Computed values

the gas-phase ligand exchange Hf(N(CH3)2)4 + Al(CH3)3 → Hf(N(CH3)2)3(CH3) + Al(N(CH3)2)(CH3)2 by collision-limit rate theory on PW6B95-D3(BJ)//ωB97X-D3(BJ) (remark: not checked against measurements; no saddle was found, and the real rate may be far lower; one step's saddle wasn't found in DFT; the pair may be trapped as a complex) => log10 of an upper bound on the rate constant in cm³ molecule⁻¹ s⁻¹ (100 °C, high-pressure limit) -10.3, log10 of an upper bound on the rate constant in cm³ molecule⁻¹ s⁻¹ (200 °C, high-pressure limit) -10.1, log10 of an upper bound on the rate constant in cm³ molecule⁻¹ s⁻¹ (300 °C, high-pressure limit) -9.9, log10 of an upper bound on the rate constant in cm³ molecule⁻¹ s⁻¹ (400 °C, high-pressure limit) -9.8
protolytic elimination of HF from GaF3 + CH3CH2OH to form Ga(CH3CH2O)F2 in the gas phase by collision-limit rate theory on ωB97M-V//ωB97X-D3(BJ) (remark: this method missed its lab check on rates; no saddle was found, and the real rate may be far lower; the pair may be trapped as a complex) => log10 of an upper bound on the rate constant in cm³ molecule⁻¹ s⁻¹ (100 °C, high-pressure limit) -12.0, log10 of an upper bound on the rate constant in cm³ molecule⁻¹ s⁻¹ (200 °C, high-pressure limit) -11.6, log10 of an upper bound on the rate constant in cm³ molecule⁻¹ s⁻¹ (300 °C, high-pressure limit) -11.3, log10 of an upper bound on the rate constant in cm³ molecule⁻¹ s⁻¹ (400 °C, high-pressure limit) -11.1
gas-phase protolysis ScCp2Cl + HBr → ScCp2Br + HCl by collision-limit rate theory on r2SCAN-D4//ωB97X-D3(BJ) (remark: the same calculation in ωB97M-V missed its lab check on rates; no saddle was found, and the real rate may be far lower) => log10 of an upper bound on the rate constant in cm³ molecule⁻¹ s⁻¹ (100 °C, high-pressure limit) -9.8, log10 of an upper bound on the rate constant in cm³ molecule⁻¹ s⁻¹ (200 °C, high-pressure limit) -9.8, log10 of an upper bound on the rate constant in cm³ molecule⁻¹ s⁻¹ (300 °C, high-pressure limit) -9.8, log10 of an upper bound on the rate constant in cm³ molecule⁻¹ s⁻¹ (400 °C, high-pressure limit) -9.8
gas-phase ligand-exchange reaction Sc(N(CH3)2)3 + Al(CH3)3 → Sc(N(CH3)2)2(CH3) + Al(N(CH3)2)(CH3)2 by collision-limit rate theory on r2SCAN-D4//ωB97X-D3(BJ) (remark: not checked against measurements; no saddle was found, and the real rate may be far lower; the pair may be trapped as a complex) => log10 of an upper bound on the rate constant in cm³ molecule⁻¹ s⁻¹ (100 °C, high-pressure limit) -11.5, log10 of an upper bound on the rate constant in cm³ molecule⁻¹ s⁻¹ (200 °C, high-pressure limit) -10.9, log10 of an upper bound on the rate constant in cm³ molecule⁻¹ s⁻¹ (300 °C, high-pressure limit) -10.5, log10 of an upper bound on the rate constant in cm³ molecule⁻¹ s⁻¹ (400 °C, high-pressure limit) -10.2
ligand-exchange pathway from WH3Br2 + BH3 to WH4Br + BH2Br in the gas phase by collision-limit rate theory on PW6B95-D3(BJ)//ωB97X-D3(BJ) (remark: not checked against measurements; no saddle was found, and the real rate may be far lower; one step's saddle wasn't found in DFT; the pair may be trapped as a complex; strong spin-orbit coupling is left out) => log10 of an upper bound on the rate constant in cm³ molecule⁻¹ s⁻¹ (100 °C, high-pressure limit) -18.5, log10 of an upper bound on the rate constant in cm³ molecule⁻¹ s⁻¹ (200 °C, high-pressure limit) -16.3, log10 of an upper bound on the rate constant in cm³ molecule⁻¹ s⁻¹ (300 °C, high-pressure limit) -14.9, log10 of an upper bound on the rate constant in cm³ molecule⁻¹ s⁻¹ (400 °C, high-pressure limit) -13.8
the gas-phase protolysis Mo((CH3)3CN)2(N(CH3)2)2 + HCOOH → Mo((CH3)3CN)2(N(CH3)2)(HCOO) + HN(CH3)2 by collision theory for hard spheres 5 Å across (remark: not checked against measurements; no saddle was found, and the real rate may be far lower; a second search found a slower path, over a saddle) => log10 of an upper bound on the rate constant in cm³ molecule⁻¹ s⁻¹ (100 °C, high-pressure limit) -9.5, log10 of an upper bound on the rate constant in cm³ molecule⁻¹ s⁻¹ (200 °C, high-pressure limit) -9.4, log10 of an upper bound on the rate constant in cm³ molecule⁻¹ s⁻¹ (300 °C, high-pressure limit) -9.4, log10 of an upper bound on the rate constant in cm³ molecule⁻¹ s⁻¹ (400 °C, high-pressure limit) -9.3
protolytic elimination of HF from InF3 + H2O2 to form In(OOH)F2 in the gas phase by collision-limit rate theory on PW6B95-D3(BJ)//ωB97X-D3(BJ) (remark: the same calculation in ωB97M-V missed its lab check on rates; no saddle was found, and the real rate may be far lower) => log10 of an upper bound on the rate constant in cm³ molecule⁻¹ s⁻¹ (100 °C, high-pressure limit) -12.7, log10 of an upper bound on the rate constant in cm³ molecule⁻¹ s⁻¹ (200 °C, high-pressure limit) -12.0, log10 of an upper bound on the rate constant in cm³ molecule⁻¹ s⁻¹ (300 °C, high-pressure limit) -11.5, log10 of an upper bound on the rate constant in cm³ molecule⁻¹ s⁻¹ (400 °C, high-pressure limit) -11.2
gas-phase protonolysis NiCl2 + (CH3)2NNH2 → Ni(CH3N(CH3)NH)Cl + HCl by collision-limit rate theory on CCSD(T)//ωB97X-D3(BJ) (remark: the same calculation in ωB97M-V missed its lab check on rates; no saddle was found, and the real rate may be far lower; a large T1 diagnostic; a ground state's spin is unsure; the pair may be trapped as a complex) => log10 of an upper bound on the rate constant in cm³ molecule⁻¹ s⁻¹ (100 °C, high-pressure limit) -13.5, log10 of an upper bound on the rate constant in cm³ molecule⁻¹ s⁻¹ (200 °C, high-pressure limit) -12.6, log10 of an upper bound on the rate constant in cm³ molecule⁻¹ s⁻¹ (300 °C, high-pressure limit) -12.0, log10 of an upper bound on the rate constant in cm³ molecule⁻¹ s⁻¹ (400 °C, high-pressure limit) -11.5
gas-phase oxidative addition Ir(MeCp) + Cl2 → Ir(MeCp)Cl2 by collision theory for hard spheres 5 Å across (remark: not checked against measurements; no saddle was found, and the real rate may be far lower; needs a change of spin, so may be far slower; may be far slower at low pressure) => log10 of an upper bound on the rate constant in cm³ molecule⁻¹ s⁻¹ (100 °C, singlet path, high-pressure limit) -9.5, log10 of an upper bound on the rate constant in cm³ molecule⁻¹ s⁻¹ (200 °C, singlet path, high-pressure limit) -9.5, log10 of an upper bound on the rate constant in cm³ molecule⁻¹ s⁻¹ (300 °C, singlet path, high-pressure limit) -9.4, log10 of an upper bound on the rate constant in cm³ molecule⁻¹ s⁻¹ (400 °C, singlet path, high-pressure limit) -9.4
the gas-phase ligand exchange Sc(C2H5)Br2 + Zn(C2H5)2 → Sc(C2H5)2Br + Zn(C2H5)Br by collision-limit rate theory on PBE0-D3(BJ)//ωB97X-D3(BJ) (remark: not checked against measurements; no saddle was found, and the real rate may be far lower) => log10 of an upper bound on the rate constant in cm³ molecule⁻¹ s⁻¹ (100 °C, high-pressure limit) -16.5, log10 of an upper bound on the rate constant in cm³ molecule⁻¹ s⁻¹ (200 °C, high-pressure limit) -15.1, log10 of an upper bound on the rate constant in cm³ molecule⁻¹ s⁻¹ (300 °C, high-pressure limit) -14.1, log10 of an upper bound on the rate constant in cm³ molecule⁻¹ s⁻¹ (400 °C, high-pressure limit) -13.4
ligand-exchange pathway from TiH2Cl2 + SiH4 to TiH3Cl + SiH3Cl in the gas phase by collision-limit rate theory on PBE0-D3(BJ)//ωB97X-D3(BJ) (remark: not checked against measurements; no saddle was found, and the real rate may be far lower; the pair may lose H2 instead; one step's saddle wasn't found in DFT) => log10 of an upper bound on the rate constant in cm³ molecule⁻¹ s⁻¹ (100 °C, high-pressure limit) -26.2, log10 of an upper bound on the rate constant in cm³ molecule⁻¹ s⁻¹ (200 °C, high-pressure limit) -22.5, log10 of an upper bound on the rate constant in cm³ molecule⁻¹ s⁻¹ (300 °C, high-pressure limit) -20.1, log10 of an upper bound on the rate constant in cm³ molecule⁻¹ s⁻¹ (400 °C, high-pressure limit) -18.3
protolytic elimination of HCl from RhCl2I + HI to form RhClI2 in the gas phase by collision-limit rate theory on r2SCAN-D4//ωB97X-D3(BJ) (remark: the same calculation in ωB97M-V missed its lab check on rates; no saddle was found, and the real rate may be far lower; a ground state's spin is unsure; needs a change of spin, so may be far slower) => log10 of an upper bound on the rate constant in cm³ molecule⁻¹ s⁻¹ (100 °C, singlet path, high-pressure limit) -9.6, log10 of an upper bound on the rate constant in cm³ molecule⁻¹ s⁻¹ (200 °C, singlet path, high-pressure limit) -9.6, log10 of an upper bound on the rate constant in cm³ molecule⁻¹ s⁻¹ (300 °C, singlet path, high-pressure limit) -9.6, log10 of an upper bound on the rate constant in cm³ molecule⁻¹ s⁻¹ (400 °C, singlet path, high-pressure limit) -9.5